Simulation summary

Calculations on the gas-phase dissociation SnCl(NMe2)2 → SnCl(NMe2) + NMe2 with PBE0-D3(BJ)//ωB97X-D3(BJ) (remark: not checked against measurements) yield a bond dissociation energy at 0 K of 0.70 eV.

With r²SCAN, we obtain for an O atom (bonded to 3 In and 1 Ga; 3.13 Å from the defect) at interstitial H (charge -1; as H on metal; nearest metals Zn at 1.7 Å, Ga at 1.7 Å, Ga at 3.1 Å, In at 3.4 Å and In at 3.4 Å) in amorphous InGaZnO4 (remark: not checked against measurements; a learned potential made the glass; usually not the lowest form at this charge; includes a lasting rearrangement of the glass; without the cell's charged background, about 0.2 eV higher per unit of positive charge; with the core hole its sign may differ) an initial-state O 1s binding-energy shift (relative to its element's mean in the defect-free film) of 0.20 eV and an initial-state O 1s binding-energy shift (relative to the same atom without the defect) of -0.09 eV.

With RPBE//rev-vdW-DF2, we obtain for the elementary step SiH$_{2}$N(CH$_{3}$)$_{2}$* + * → N(CH$_{3}$)$_{2}$* + SiH$_{2}$* on tetragonal WSi$_{2}$(112) with Si termination (remark: not checked against measurements) a reaction energy (each species adsorbed separately) of -0.12 eV.

Calculations on In on W's site in free-standing monolayer 2H-WSe2 with HSE (remark: the spin is unsure; such sites, shapes and spins missed their lab check) yield a net spin moment (charge +1) of 2 μB, a net spin moment (charge 0) of 3 μB and a net spin moment (charge -1) of 2 μB.